Simulation summary

We ran DFT-HSE06 on B(Si)-Fe(i) in diamond cubic Si in Fd-3m, No. 227 (charge 0, spin 3/2, about C3v symmetry, nucleus: Si with 4 Si at 2.35 to 2.36 Å, 4.62 Å from the atom with the most spin, mean of 3 alike) and found that its atomic spin population (Voronoi partitioning) is 0.007 electrons, its net s-electron spin within the atom's projector augmented-wave sphere is 0.001 electrons and its atomic p spin population ρp (PAW sphere) is 0.004 electrons.